DFT results

CaMo2O5(SeO3)2 [No. 2] was studied in r²SCAN+rVV10, where its calculated min. direct gap equals 2.82 eV.
ScGa6 [No. 125] was studied in DFT (r2SCAN), where its spectral width of the hyperbolic regime equals 0.00 eV and its ⟨ε2^inter⟩ (800–2500 nm) equals 48.
Within r²SCAN+rVV10, C10H16N2O7 [No. 1] is found to have a heat of formation of -0.5 eV atom⁻¹.
Within r²SCAN+rVV10, Ag3AlSe3 [No. 14] is found to have a number of 4d electrons per silver atom in filled states of 9.8, a centroid of the occupied Ag 4d PDOS (E_VBM = 0) of -3.83 eV, a number of 3p electrons per aluminum atom in filled states of 1.7, a number of 4p electrons per selenium atom in filled states of 4.7 and a centroid of the occupied Se 4p PDOS (E_VBM = 0) of -2.95 eV.
Within DFT (r2SCAN), Y6Mg23C [No. 225] is found to have a modulus of elasticity in shear of 26.2 GPa, a Young's modulus of 65.5 GPa, a Poisson ratio of 0.25, a ρ of 2.57 g/cc, a K of 43.8 GPa and a universal elastic anisotropy (AU) of 0.98.
Ca2MgRh5Si2 [No. 127] was studied in DFT (r2SCAN), where its interband ε2 at 0.5 eV equals 54, its interband ε2 at 0.75 eV equals 49, its interband ε2 at 1 eV equals 30, its interband ε2 at 1.25 eV equals 20, its interband ε2 at 1.5 eV equals 20 and its interband ε2 at 2 eV equals 16.
Within hybrid DFT (HSE06), ZrNi2Sn2 [No. 129] is found to have a calculated band-gap energy of 0.0 eV.
Within DFT (r2SCAN), LiIrIn2 [No. 225] is found to have an average Bader volume of Li of 3.4 Å3, an average Bader volume of Ir of 25.8 Å3 and an average Bader volume of In of 19.4 Å3.
Within DFT (r2SCAN), CeRuPO [No. 129] is found to have a principal component of the electric field gradient at the ruthenium site of 5.85 ×10²¹ V/m², an EFG asymmetry parameter η at the Ru site of 0.00, an absolute value of eQV_zz/h at the ruthenium nucleus of 65.1 MHz, a position of the highest-frequency peak in the ruthenium NQR spectrum of 19.5 MHz, a principal component of the electric field gradient at the phosphorus site of -2.14 ×10²¹ V/m² and an EFG asymmetry parameter η at the P site of 0.00.
Within DFT (r2SCAN), Sc8SnSb5 [No. 82] is found to have a modulus of elasticity in shear of 38.7 GPa, a Young's modulus of 99.2 GPa, a Poisson ratio of 0.28, a ρ of 5.45 g/cc, a K of 76.2 GPa and a universal elastic anisotropy (AU) of 0.08.
Within DFT (r2SCAN), Ca3Pd4Sb2 [C2/m] is found to have an average Bader volume of Ca of 14.5 Å3, an average Bader volume of Pd of 24.7 Å3 and an average Bader volume of Sb of 30.6 Å3.
Within DFT (r2SCAN), Na2MgSn [P63/mmc] is found to have an electron band mass of 0.26 m₀.
Within DFT (r2SCAN), HoCuIn [No. 189] is found to have a number of 5d electrons per holmium atom in filled states of 2.2, an occupied Ho 5d band center relative to the Fermi level of -2.18 eV, a number of 3d electrons per copper atom in filled states of 9.7, an occupied Cu 3d band center relative to the Fermi level of -3.35 eV, a number of 5s electrons per indium atom in filled states of 1.1 and an occupied In 5s band center relative to the Fermi level of -5.96 eV.
Nb2AuSn [I4/mmm] was studied in DFT (r2SCAN), where its ρλ along the worst axis equals 29.0 ×10⁻¹⁶ Ω m².
Within r²SCAN+U, SrMo4O12 [No. 229] is found to have a saturation magnetic polarisation Js of 0.026 T and a spin polarisation P(EF) of 5 %.
Within hybrid DFT (HSE06), TlYGeBr6 [No. 149] is found to have a calculated band-gap energy of 3.9 eV.